Computed values

Dissolved Pd in RhAl [Pm-3m] (rich limits set by the pure elements or spontaneous vacancies, ignoring other compounds) was studied in optB86b-vdW on r²SCAN geometries (remark: the same calculation in r2SCAN missed its lab check; this route is in doubt), where its equilibrium activation energy Q for diffusion via Rh vacancies in the Rh-rich limit, measured from its lowest-energy site equals 5.76 eV and its equilibrium activation energy for diffusion by the Rh vacancy mechanism, relative to its most stable site (Al-rich limit) equals 3.17 eV.